First-principles data

PET-OMat-S (machine-learned potential) predicts that MnIrGa2 (P4/mmm, No. 123) (remark: without LO-TO splitting) has a highest-frequency Γ mode without LO–TO splitting of 217 cm-1. rigid-ion Morse (force field) predicts that Mg2ZnO3 (I4/mmm, No. 139) (ε_[100] = +1.6%, uniaxial) (remark: without LO-TO splitting) has a highest-frequency Γ mode without LO–TO splitting of 654 cm-1.